Simulation summary

rev-vdW-DF2 gives tailed-C7 adsorbed on Ru(0001) (tailed-C7: a ring of six bare carbon atoms with a seventh on it) a nearest-neighbour C_ads–Ru_surf distance of 1.96 Å and a longest intra-adsorbate C-C bond length of 1.52 Å.

ωB97M-V//ωB97X-D3(BJ) gives the gas-phase dissociation ZnCl2(OMe2) → ZnCl(OMe2) + Cl (remark: not checked against measurements) a bond dissociation energy (BDE) at 0 K of 4.67 eV.